crystal & space group & functional & remark & result \\
\hline
cubic ordered PtIn$_{1.5}$Ga$_{0.5}$ & Pn$\bar{3}$m & PET-OMat-S (machine-learned potential) & - & Voigt–Reuss–Hill shear modulus 21.47 GPa; VRH-averaged elastic modulus E 59.53 GPa; Γ-point frequency of the computational cell's topmost phonon branch 169.2 1/cm; mixing enthalpy with respect to Fm$\bar{3}$m PtIn$_{2}$ and Fm$\bar{3}$m PtGa$_{2}$ 39.38 meV per atom; Poisson's ratio from the Hill-averaged bulk and shear moduli 0.387; isotropic aggregate V$_{P}$ 3.360 km/s \\
hexagonal NbCrP & P$\bar{6}$2m & MACE-MPA-0 (machine-learned potential) & - & Voigt–Reuss–Hill shear modulus 108.7 GPa; VRH-averaged elastic modulus E 287.0 GPa; elastic stiffness constant C$_{11}$ 414.6 GPa; elastic stiffness constant C$_{12}$ 174.6 GPa; elastic stiffness constant C$_{13}$ 225.2 GPa; elastic stiffness constant C$_{33}$ 324.1 GPa \\
tetragonal ordered Ba$_{0.5}$Ca$_{0.5}$O & P4/mmm & SevenNet-0 (machine-learned potential) & - & Voigt–Reuss–Hill shear modulus 39.80 GPa; VRH-averaged elastic modulus E 102.8 GPa; mixing enthalpy with respect to Fm$\bar{3}$m BaO and Fm$\bar{3}$m CaO 202.9 meV per atom; Poisson's ratio from the Hill-averaged bulk and shear moduli 0.291; isotropic aggregate V$_{P}$ 5.382 km/s; shear sound speed (polycrystalline) 2.924 km/s \\
orthorhombic Ca$_{2}$NbN$_{3}$ & Cmc2$_{1}$ & GGA-PBEsol & - & Voigt–Reuss–Hill shear modulus 39.01 GPa; VRH-averaged elastic modulus E 102.8 GPa; Poisson's ratio from the Hill-averaged bulk and shear moduli 0.317 \\
trigonal V$_{8}$Al$_{4}$CN$_{3}$ & P$\bar{3}$m1 & SevenNet-0 (machine-learned potential) & - & Voigt–Reuss–Hill shear modulus 43.10 GPa; VRH-averaged elastic modulus E 120.5 GPa; elastic stiffness constant C$_{11}$ 266.7 GPa; elastic stiffness constant C$_{12}$ 163.9 GPa; elastic stiffness constant C$_{13}$ 158.4 GPa; elastic stiffness constant C$_{33}$ 280.9 GPa \\
LiAg3Cd2Ge2Se6Te2 & P1 & PET-OMat-S (machine-learned potential) & - & Voigt–Reuss–Hill shear modulus 13.97 GPa; VRH-averaged elastic modulus E 37.33 GPa; Γ-point frequency of the computational cell's topmost phonon branch 323.8 1/cm; mixing enthalpy with respect to Cm Li$_{2}$CdGeSe$_{3}$Te and Cm Ag$_{2}$CdGeSe$_{3}$Te -0.001 meV per atom; Poisson's ratio from the Hill-averaged bulk and shear moduli 0.336; isotropic aggregate V$_{P}$ 3.280 km/s \\
tetragonal Ca$_{5}$PdAu$_{4}$ & P4/mmm & PET-OMAD-S (machine-learned potential) & - & Voigt–Reuss–Hill shear modulus 23.38 GPa; VRH-averaged elastic modulus E 61.54 GPa; elastic stiffness constant C$_{11}$ 79.62 GPa; elastic stiffness constant C$_{12}$ 43.99 GPa; elastic stiffness constant C$_{13}$ 43.94 GPa; elastic stiffness constant C$_{33}$ 78.94 GPa \\
orthorhombic Ni$_{3}$PtS$_{4}$ & Fmmm & PET-OMat-S (machine-learned potential) & - & Voigt–Reuss–Hill shear modulus 27.45 GPa; VRH-averaged elastic modulus E 75.85 GPa; Γ-point frequency of the computational cell's topmost phonon branch 410.2 1/cm; mixing enthalpy with respect to P42/mmc PtS and P42/mmc NiS 10.46 meV per atom; Poisson's ratio from the Hill-averaged bulk and shear moduli 0.382; isotropic aggregate V$_{P}$ 4.792 km/s \\
trigonal Rb$_{2}$PtC$_{6}$N$_{6}$ & P$\bar{3}$1m & SevenNet-l3i5+D3(BJ) (machine-learned potential) & - & Voigt–Reuss–Hill shear modulus 4.85 GPa; VRH-averaged elastic modulus E 13.20 GPa; elastic stiffness constant C$_{11}$ 21.06 GPa; elastic stiffness constant C$_{12}$ 12.75 GPa; elastic stiffness constant C$_{13}$ 14.45 GPa; elastic stiffness constant C$_{33}$ 18.23 GPa \\
monoclinic CsCo$_{3}$O$_{6}$ & C2/m & SevenNet-l3i5 (machine-learned potential) & - & Voigt–Reuss–Hill shear modulus 16.99 GPa; VRH-averaged elastic modulus E 45.64 GPa; Poisson's ratio from the Hill-averaged bulk and shear moduli 0.343; isotropic aggregate V$_{P}$ 3.938 km/s; shear sound speed (polycrystalline) 1.926 km/s; Debye temperature from elastic constants 262.9 K \\
trigonal Co$_{2}$AuCuSn$_{4}$ & P$\bar{3}$m1 & SevenNet-0 (machine-learned potential) & - & Voigt–Reuss–Hill shear modulus 26.02 GPa; VRH-averaged elastic modulus E 71.72 GPa; elastic stiffness constant C$_{11}$ 124.2 GPa; elastic stiffness constant C$_{12}$ 88.39 GPa; elastic stiffness constant C$_{13}$ 76.12 GPa; elastic stiffness constant C$_{33}$ 155.1 GPa \\
tetragonal ordered InP$_{0.8}$As$_{0.2}$ & I$\bar{4}$ & PET-OMat-S (machine-learned potential) & - & Voigt–Reuss–Hill shear modulus 30.31 GPa; VRH-averaged elastic modulus E 76.99 GPa; elastic stiffness constant C$_{11}$ 89.46 GPa; elastic stiffness constant C$_{12}$ 35.15 GPa; elastic stiffness constant C$_{13}$ 42.71 GPa; elastic stiffness constant C$_{33}$ 82.47 GPa \\
monoclinic ordered Pt$_{2}$ZnSi$_{0.25}$Ge$_{0.75}$ & Cm & MACE-MPA-0 (machine-learned potential) & - & Voigt–Reuss–Hill shear modulus 35.45 GPa; VRH-averaged elastic modulus E 95.10 GPa; Γ-point frequency of the computational cell's topmost phonon branch 330.7 1/cm; mixing enthalpy with respect to P21/m Pt$_{2}$ZnSi and P21/m Pt$_{2}$ZnGe 1.009 meV per atom; Poisson's ratio from the Hill-averaged bulk and shear moduli 0.342; isotropic aggregate V$_{P}$ 3.372 km/s \\
orthorhombic Ta$_{2}$Mo$_{4}$B$_{3}$C & Amm2 & PET-MAD-S 1.6 (machine-learned potential) & - & Voigt–Reuss–Hill shear modulus 142.8 GPa; VRH-averaged elastic modulus E 361.0 GPa; Γ-point frequency of the computational cell's topmost phonon branch 593.4 1/cm; Poisson's ratio from the Hill-averaged bulk and shear moduli 0.264; isotropic aggregate V$_{P}$ 6.292 km/s; shear sound speed (polycrystalline) 3.562 km/s \\
rhombohedral Rb$_{3}$K$_{2}$CuAsP & R3m & r2SCAN meta-GGA & - & Voigt–Reuss–Hill shear modulus 9.29 GPa; VRH-averaged elastic modulus E 24.10 GPa; mixing enthalpy with respect to R$\bar{3}$m Rb$_{3}$K$_{2}$CuP$_{2}$ and R$\bar{3}$m Rb$_{3}$K$_{2}$CuAs$_{2}$ -0.155 meV per atom; Poisson's ratio from the Hill-averaged bulk and shear moduli 0.298; isotropic aggregate V$_{P}$ 3.130 km/s; shear sound speed (polycrystalline) 1.679 km/s \\
AgAl$_{2}$PtTi$_{2}$ & P-6m2 & PET-OMat-S (machine-learned potential) & - & Voigt–Reuss–Hill shear modulus 50.59 GPa; VRH-averaged elastic modulus E 134.2 GPa; elastic stiffness constant C$_{11}$ 246.6 GPa; elastic stiffness constant C$_{12}$ 100.9 GPa; elastic stiffness constant C$_{13}$ 83.41 GPa; elastic stiffness constant C$_{33}$ 161.0 GPa \\
K2MnH6 & Fm-3m & PET-OMat-S (machine-learned potential) & - & Voigt–Reuss–Hill shear modulus 7.48 GPa; VRH-averaged elastic modulus E 19.26 GPa; elastic stiffness constant C$_{11}$ 25.13 GPa; elastic stiffness constant C$_{12}$ 10.09 GPa; elastic stiffness constant C$_{44}$ 7.46 GPa; Poisson's ratio from the Hill-averaged bulk and shear moduli 0.287 \\
tetragonal NbIr$_{2}$ & I4$_{1}$/amd & PET-OMat-S (machine-learned potential) & - & Voigt–Reuss–Hill shear modulus 141.8 GPa; VRH-averaged elastic modulus E 363.9 GPa; elastic stiffness constant C$_{11}$ 438.0 GPa; elastic stiffness constant C$_{12}$ 228.0 GPa; elastic stiffness constant C$_{13}$ 186.9 GPa; elastic stiffness constant C$_{33}$ 440.4 GPa \\
Ta2VFe3 & P63/mmc & PET-OMat-S (machine-learned potential) & - & Voigt–Reuss–Hill shear modulus 77.31 GPa; VRH-averaged elastic modulus E 203.7 GPa; elastic stiffness constant C$_{11}$ 320.1 GPa; elastic stiffness constant C$_{12}$ 138.7 GPa; elastic stiffness constant C$_{13}$ 115.9 GPa; elastic stiffness constant C$_{33}$ 298.2 GPa \\
monoclinic ZrGe$_{2}$ & P2$_{1}$/m & SevenNet-l3i5 (machine-learned potential) & - & Voigt–Reuss–Hill shear modulus 46.49 GPa; VRH-averaged elastic modulus E 122.1 GPa; Poisson's ratio from the Hill-averaged bulk and shear moduli 0.314; isotropic aggregate V$_{P}$ 4.926 km/s; shear sound speed (polycrystalline) 2.567 km/s; Debye temperature from elastic constants 323.0 K \\
orthorhombic ordered CdS$_{0.6}$Se$_{0.2}$Te$_{0.2}$ & Imm2 & MACE-MPA-0+D3(BJ) (machine-learned potential) & - & Voigt–Reuss–Hill shear modulus 11.77 GPa; VRH-averaged elastic modulus E 32.75 GPa; Poisson's ratio from the Hill-averaged bulk and shear moduli 0.391; isotropic aggregate V$_{P}$ 3.570 km/s; shear sound speed (polycrystalline) 1.508 km/s; Debye temperature from elastic constants 167.7 K \\
cubic Ti$_{4}$Co$_{16}$CuNi$_{3}$ & P$\bar{4}$3m & PET-OMat-S (machine-learned potential) & - & Voigt–Reuss–Hill shear modulus 75.15 GPa; VRH-averaged elastic modulus E 196.4 GPa; Γ-point frequency of the computational cell's topmost phonon branch 392.6 1/cm; mixing enthalpy with respect to F$\bar{4}$3m TiCo$_{4}$Cu and F$\bar{4}$3m TiCo$_{4}$Ni -0.365 meV per atom; Poisson's ratio from the Hill-averaged bulk and shear moduli 0.307; isotropic aggregate V$_{P}$ 5.819 km/s \\
orthorhombic ordered Sc$_{0.5}$Al$_{0.5}$N & Pmc2$_{1}$ & GGA-PBEsol & doubtful & Voigt–Reuss–Hill shear modulus 48.46 GPa; VRH-averaged elastic modulus E 129.3 GPa; Poisson's ratio from the Hill-averaged bulk and shear moduli 0.334; isotropic aggregate V$_{P}$ 7.403 km/s; shear sound speed (polycrystalline) 3.697 km/s; Debye temperature from elastic constants 543.9 K \\
ZrTi3Pt4Pd8 & I4/mmm & GGA-PBEsol & - & Voigt–Reuss–Hill shear modulus 108.2 GPa; VRH-averaged elastic modulus E 279.5 GPa; Γ-point frequency of the computational cell's topmost phonon branch 226.7 1/cm; mixing enthalpy with respect to P4/mmm ZrPtPd$_{2}$ and P4/mmm TiPtPd$_{2}$ 4.091 meV per atom; Poisson's ratio from the Hill-averaged bulk and shear moduli 0.292; isotropic aggregate V$_{P}$ 5.316 km/s \\